Calculated properties

With a mean-field microkinetic model on rev-vdW-DF2 (worse than guessing on published processes), we obtain for thermal ALD of Ir on Ir(111) from IrCp(CO)2, then NH3 (doses: 10 Pa for 2 s then 100 Pa for 10 s, with 5 s purges) (remark: this model missed its lab check; the precursor already loosens a ligand as it lands; the model has no sink for the precursor's carbon, so any that stays limits growth; no growth of Ir, with solid C favoured; that may be false, as this functional puts deposition too far uphill; not yet steady) a net Ir GPC at 100 °C of 0.0081 atoms/nm².